Simulation summary

Y substituting for Hf in monoclinic HfO2 [P21/c, monoclinic] (net spin 2 μB at charge +1 and 1 μB at charge 0) was studied in HISS (remark: the same atoms are lower as another defect; the carrier changes its orbital on the way; the host also self-traps holes; from an extrapolated curve; such barriers missed their lab check, and real ones can be far lower), where its hole capture barrier E_b (classical, CCD, initial charge state q = 0) equals 0.07 eV and its Marcus hole-capture barrier, q = 0 equals 0.06 eV.
Within hybrid DFT (HSE06), Tc substituting for Ga in wurtzite GaN (net spin 1 μB at charge +1 and 0 μB at charge 0) (remark: such barriers missed their lab check, and real ones can be far lower) is found to have a classical barrier for electron capture at charge state +1 (configuration-coordinate diagram) of 0.07 eV, a Marcus activation energy for electron capture by the defect in charge state +1 of 0.06 eV and a Marcus hole-capture barrier, q = 0 of 1.77 eV.
Se on N's site in β-Si3N4 [P63/m] (on the N site with 3 Si neighbours at a mean 1.73 Å, net spin 0 μB at charge +1 and 1 μB at charge 0, in a metastable form at charge +1) was studied in DFT (r2SCAN) (remark: one charge is never the lowest (negative U); one vibration describes it poorly; such barriers missed their lab check, and real ones can be far lower), where its hole capture barrier E_b (classical, CCD, initial charge state q = 0) equals 0.18 eV.
Within HISS, Pd on Si's site in 4H-SiC [P63mc] (on the hexagonal site of Si, net spin 0 μB at charge +2 and 1 μB at charge +1) (remark: such barriers missed their lab check, and real ones can be far lower) is found to have a hole capture barrier E_b (classical, CCD, initial charge state q = +1) of 0.02 eV and a Marcus hole-capture barrier, q = +1 of 0.02 eV.
Within hybrid DFT (HSE06), a substitutional Sb dopant adjacent to the H interstitial in diamond cubic Si [Fd-3m, cubic] (net spin 0 μB at charge +2 and 1 μB at charge +1) (remark: one charge is never the lowest (negative U); the pair isn't bound at some charges; from an extrapolated curve; such barriers missed their lab check, and real ones can be far lower) is found to have a classical barrier for electron capture at charge state +2 (configuration-coordinate diagram) of 0.56 eV.
An oxygen divacancy in InGaZnO4 [P2/m, monoclinic] (with its cations ordered, on the O site with 3 In + 1 Zn neighbours at a mean 2.12 Å and the O site with 3 In + 1 Zn neighbours at a mean 2.12 Å, net spin 1 μB at charge +1 and 0 μB at charge 0, in a metastable form at charge 0) was studied in DD-r2SCAN (remark: one charge is never the lowest (negative U); such barriers missed their lab check, and real ones can be far lower), where its classical barrier for electron capture at charge state +1 (configuration-coordinate diagram) equals 0.11 eV, its Marcus activation energy for electron capture by the defect in charge state +1 equals 0.11 eV, its hole capture barrier E_b (classical, CCD, initial charge state q = 0) equals 2.01 eV and its Marcus hole-capture barrier, q = 0 equals 1.78 eV.
The H interstitial in α-quartz SiO2 (net spin 0 μB at charge +1 and 1 μB at charge 0) was studied in DFT (r2SCAN) (remark: a lower electronic state was found; one charge is never the lowest (negative U); one vibration describes it poorly; such barriers missed their lab check, and real ones can be far lower), where its hole capture barrier E_b (classical, CCD, initial charge state q = 0) equals 0.04 eV.